Hf12ZrN7 (space group R-3, #148) | DFT-r2SCAN | density ρ 12.79 g/cm^3 | ΔE vs. competing phases 94 meV atom⁻¹ | atomisation energy per atom 7.11 eV/atom | electronic density of states at the Fermi level N(EF) 0.58 per eV per atom
BaCuSiTe3 (space group Pc, #7) | DFT-r2SCAN | density ρ 5.28 g/cm^3 | ΔE vs. competing phases 8 meV atom⁻¹ | atomisation energy per atom 3.70 eV/atom; vs experimental value: BaCuSiTe3 (monoclinic): density = 5.444 g/cm³ (from X-ray cell)
V5C2 (space group C2/m, #12) | DFT-r2SCAN | density ρ 5.85 g/cm^3 | ΔE vs. competing phases 61 meV atom⁻¹ | atomisation energy per atom 5.94 eV/atom | electronic density of states at the Fermi level N(EF) 0.52 per eV per atom
Nd2InTe (space group R-3m) | r2SCAN+rVV10 | density ρ 6.90 g/cm^3 | ΔE vs. competing phases 85 meV atom⁻¹ | electronic density of states at the Fermi level N(EF) 0.46 per eV per atom